formula, symmetry, case, method, calculated electronic band gap [eV]
Sn2ZrSe6, P-31m, "nanosheet, thickness 1 layer", LDA, 0.24
Al5NiPt2Ru2, P4/mmm, "(110) facet, 6.4-Å-thick slab", PBEsol+DMFT, 0.00
GaLa6Sb2, -, "slab model of the (10-10) surface, thickness: approx. 15 Å, indexing: ordered cell, substitution: Y for outermost La", PBEsol, 0.00
Nb5TiGe2, Amm2, -, HSE12s, 0.00
Sc2ZnAl2, P4/mbm, -, PBEsol, 0.00
HfTi2Sb, Cmcm, -, HSE06, 0.00
In5Sn6, C2/m, -, HSE06, 0.00
TaCs2F2Br4, C2/m, "(110) facet, 6.1-Å-thick slab", HSE06, 0.00
InNbS2, P-6m2, "(11-20) facet, 9.8-Å-thick slab", HSE12s, 0.00
PdBaSe2, Cmcm, -, AM05, 0.20
MgKRbH4, I4mm, "(100) facet, 8.1-Å-thick slab", HSE06, 3.32
AgCu3Pt8, P-4m2, -, HSEsol+SOC, 0.00
Zr3ScY2N6, C2/m, -, HISS+SOC, 0.00
W2VCN2, P-6m2, "(11-20) facet, 8.5-Å-thick slab", HSE06, 0.00
GaAuTe3, P-1, "(010) facet, 12.8-Å-thick slab", LDA, 0.00
V4Rh4Co, I4/mmm, "(001) surface, 7.3 Å film", HISS, 0.00